Computed values

Within LDA, a periodic (110) heterostructure of alternating CaTiO3 and CaHfO3 perovskite layers (1/1 cation monolayers per period, no external stress, P21/c phase, a ≤ b in pseudocubic notation) (remark: the same calculation in r2SCAN+rVV10 missed its lab check) is found to have an ω_soft (E ∥ a) of 207 1/cm, an ω_soft (E ∥ b) of 139 1/cm, a soft-mode frequency (E ∥ c) of 168 1/cm, a Δε_soft/ε_ion along a of 0.33, a relative contribution of the soft mode to the lattice dielectric constant along b of 0.11 and a soft-mode fraction of the ionic dielectric constant along c of 0.20.

the reaction N2H4* → NH2NH* + H* on Ru(0001) precovered with 5.9 O per nm² (1.02 nm² cell) was studied in harmonic transition-state theory on RPBE//rev-vdW-DF2, where its base-10 logarithm of the forward reaction rate constant in s⁻¹ at 200 °C equals 3.5, its base-10 logarithm of the forward reaction rate constant in s⁻¹ at 300 °C equals 5.2, its base-10 logarithm of the forward reaction rate constant in s⁻¹ at 400 °C equals 6.4 and its log10 of the site-normalized backward rate constant in s⁻¹ at unit coverages, 300 °C equals 3.9.

Within PBEsol + harmonic transition-state theory on rescaled r2SCAN geometries and vibrations, I_i diffusion in nickel monoaluminide in Pm-3m (I replacing Al at rest, the Al atom kicked out, gas reference I2 at 1 bar, dilute, no compounds formed) (remark: not checked against measurements; the lowest interstitial has a host atom off its site, which may take a high barrier to reach; the small cell strains the interstitial, raising its energy; the small cell strains the saddle, raising its energy; one saddle of the network is mostly a move of host atoms, with an assumed prefactor; reaching this path from the most stable site may cost more) is found to have a log10 permeability in atoms/(m·s) at 100 °C of -110.4, a log10 permeability in atoms/(m·s) at 400 °C of -53.3 and a log10 permeability in atoms/(m·s) at 800 °C of -26.9.

Within r2SCAN+rVV10//rev-vdW-DF2, SiH3Cl adsorbed on Si-terminated Mo3Si(110) precovered with 8.9 Si per nm² (1.35 nm² cell) (remark: the same calculation in rev-vdW-DF2 missed its lab check on clean surfaces; it binds differently on the clean surface) is found to have a change in adsorbate binding energy from the clean surface (positive = weakened, negative = strengthened) of 1.30 eV.

the silylating agent trimethylchlorosilane adsorbed on unpassivated silver (111) (0.87 intact molecules per nm²) was studied in r2SCAN+rVV10 (remark: this method missed its lab check), where its ΔE_ads (negative means binding) equals -0.54 eV.

Ta incorporated on the Al sublattice in α-alumina (charge 0, spin 1, about C3 symmetry, nucleus: O with 4 Al at 1.86 to 2.00 Å, 3.22 Å from the atom with the most spin, mean of 3 alike) was studied in DD-PBE0 on HSE06 geometries, where its Fermi contact hyperfine coupling a_iso of ¹⁷O equals -1.16 MHz, its ¹⁷O anisotropic HFCC A_aniso (A∥ = A_iso + 2A_aniso) equals -0.55 MHz, its ¹⁷O quadrupole coupling constant equals 2.32 MHz and its Voronoi atomic spin population ρ equals 0.011 electrons.

Within PBEsol on HSE06 geometries, the complex formed by Sc incorporated on the Hf sublattice and F incorporated on the O sublattice in monoclinic hafnium oxide (charge -1, spin 1/2, on the O site with 3 Hf at a mean 2.08 Å, about C1 symmetry, nucleus: F with 1 Sc at 2.19 Å and 2 Hf at 2.19 to 2.23 Å, part of the defect, 2.19 Å from the atom with the most spin) (remark: in a test radical the isotropic part was over 25% off the all-electron value) is found to have a Fermi contact hyperfine constant for ¹⁹F of 8.65 MHz and an anisotropic hf coupling A_aniso of ¹⁹F (A∥ = A_iso + 2A_aniso) of 5.47 MHz.

Os on Ti's site in rutile TiO2 in P42/mnm (net spin 0 μB at charge +4 and 1 μB at charge +3) was studied in HISS (remark: an unsure charge correction; depends on the cell's size), where its offset ΔQ of the potential energy curve minima for charge states +4 and +3 equals 2.61 amu^½ Å and its largest single-atom relaxation between charge states +4 and +3 equals 0.11 Å.

Within r2SCAN+rVV10, a gain peak (mostly the antisymmetric C-H stretch of CH3 bonded to Pt) in the infrared difference spectrum (after less before, reacting groups only, field normal to the surface, 20 cm-1 line width) of the step Pt(MeCp)Me3 → Pt(MeCp)Me2* + Me* on adsorbate-free Ir(111) (A_cell = 1.0 nm²) (remark: not checked against measurements; other bonds also changed, which the equation doesn't show; the product may have lower forms) is found to have an infrared intensity per cell of a single line as high as the gain peak of 18 km/mol.

Within r²SCAN, the B PKA in boron nitride in F-43m (PKA bonded to 4 N, 184-atom supercell, T = 0 K, recoil about 3° off [-1-1-1] and 68° from the direction to a bonded neighbor, impact parameter 0.2 Å with the N atom 4.7 Å ahead, single trajectory at a PKA energy of 61.6 eV) (remark: not checked against measurements) is found to have a stored energy E_stored of the displacement damage after structural relaxation of 14.18 eV.

The complex formed by Li incorporated on the Zn sublattice and F incorporated on the O sublattice in IGZO in P2/m (ordered cations, at the O site with nearest neighbours 3 In + 1 Zn (d_avg = 2.12 Å), spin moment 2 μB in the +2 charge state and 1 μB in the +1 charge state) was studied in HSE (remark: one charge would lose its carrier to a band; such energies were too low in their lab check), where its vertical emission energy for radiative electron capture at charge state +2 equals 1.92 eV and its vertical absorption energy for exciting a valence band electron to the defect at charge +2 equals 1.10 eV.

B2H6 adsorbed on bare wurtzite ZnO(10-10) (coverage 0.75 per nm², reacted: 1 of its B on 1 O, 1 of its H on 1 Zn, 1 of its B on 1 Zn, rearranged, and in the adsorbate 1 B-H bond opened) was studied in rev-vdW-DF2//r2SCAN+rVV10 (remark: not checked against measurements; other products may be lower), where its ΔE_ads, reactive, from the gas phase (exothermic < 0) equals -1.56 eV.